At the r2SCAN meta-GGA level, Mn₄CoGa [C2/m] shows a net spin moment of 2.11 μB/atom. At the r²SCAN+D3(BJ) level, 1T-PtSe₂ (uniaxially strained by +1% along [11-20]) shows an average strain perpendicular to the loading direction of -0.592 %. According to r2SCAN meta-GGA, HfTaMg₂ [P4/mmm] has a density of states within about 0.2 eV of the Fermi energy of 0.921 states/eV per atom, a Fermi velocity averaged over the Fermi surface of 3.579 10⁵ m/s, a Drude ħω_p (rms average over x, y and z) of 4.575 eV, a Drude ħω_p (ab-plane component) of 5.051 eV, a c-axis Drude plasma frequency of 3.430 eV and a ρ × λ (directional average) of 10.12 10⁻¹⁶ Ω m². At the DFT (PBEsol) level, Ta₄MoW₅ [P4/mmm] shows a bulk modulus B of 272 GPa. According to HSE06 hybrid DFT, TaTiVCu [Ama2] has a density of states within about 0.4 eV of the Fermi energy of 0.666 states/eV per atom, a Γ-point frequency of the computational cell's topmost phonon branch of 353.1 1/cm and a mixing enthalpy with respect to P42/mmc Ti₂VCu and P42/mmc Ta₂VCu of 7.704 meV atom⁻¹. According to SevenNet-l3i5 (machine-learned potential), FeAl2Si [P63/mmc] has a GH of 52.64 GPa, a Hill-averaged Young's modulus of 139.5 GPa, a C11 of 246.5 GPa, a C12 of 140.6 GPa, a C13 of 81.23 GPa and a C33 of 156.3 GPa. At the PET-OMat-S (machine-learned potential) level, Na2InGaH4 [Amm2] (+2.4% uniaxial strain along [001]) shows an E(ε) − E(0) of 0.904 meV atom⁻¹ and a uniaxial tensile stress (negative in compression) of 0.710 GPa. At the DFT (PBEsol) level, NbVN₂ [Imm2] (uniaxially strained by +2.4% along [001]) shows a mean atomic volume of 9.7 Å³ per atom. At the GLLB-SC level, Cs₂MgH₄ [I4/mmm] shows a theoretical direct gap Eg,dir of 6.594 eV. According to r²SCAN+D3(BJ)-ATM, Rb₂HgGeSe₄ [I-42m] has an average electronic part of the relative permittivity of 5.362 and a long-wavelength index of refraction (isotropic average) of 2.316. At the vdW-DF3-opt2 level, Cs₂PbF₆ [P-3m1] shows a GH of 12.75 GPa, a Hill-averaged Young's modulus of 32.93 GPa, a C11 of 45.17 GPa, a C12 of 19.99 GPa and a C13 of 18.39 GPa. At the N12 level, SrAg₂Se₂ [P-3m1] shows a mean atomic volume of 24.2 Å³ per atom. At the PET-MAD-S 1.6 (machine-learned potential) level, SrLaPd₂P₂ [P-3m1] shows a C44 of 34.78 GPa, a νH of 0.291, a longitudinal acoustic velocity (polycrystalline average) of 4.376 km/s, a transverse wave speed cT in a polycrystalline solid of 2.376 km/s and an elastic Debye temperature θD of 283.6 K. According to HSE06 hybrid DFT, Mg₃Sc₂Os [P4/mmm] (remark: without LO-TO splitting) has a maximum zone-center phonon frequency (no LO-TO splitting) of 316 1/cm. According to r2SCAN meta-GGA, Ru₃NiAl₄ [Pmmm] has a length of lattice vector a of 3.012 Å, a lattice constant b of 4.135 Å, a cell parameter along the c axis of 8.297 Å, a calculated density of 7.550 g/cm³ and a nearest-neighbor distance averaged over all atoms of 2.533 Å. In the lab, Li2O (CaF2 type, Fm-3m) shows a density of 2.013 g/cm³. At the r2SCAN meta-GGA level, Li2O [Pnma] shows a length of lattice vector a of 5.044 Å, a lattice constant b of 3.096 Å, a cell parameter along the c axis of 5.822 Å, a calculated density of 2.183 g/cm³ and a nearest-neighbor distance averaged over all atoms of 1.943 Å.